Q: What does mBEEF give for Al5B2P2Sb5 (R3m) (lattice fixed to that of Al5B2P2As5)?
A: The DOS near E_F (about ±0.4 eV) is 0.091 states/eV per atom.

Task: estimate the r²SCAN result for Cd3Pd3Zn2 (Immm).
Answer: DOS near E_F (about ±0.4 eV) 0.265 states/eV per atom and frequency of the highest optical mode at Γ in the computed cell 186.6 cm⁻¹